According to PBEsol+D3(BJ), Be$_2$SnPbPAs$_3$ (space group No. 1) (remark: doubtful: it includes the strain energy of another functional's geometry) has an energy of mixing from Be2Sn2PAs3 and Be2Pb2PAs3 in the C2 structure of 0.808 meV/atom.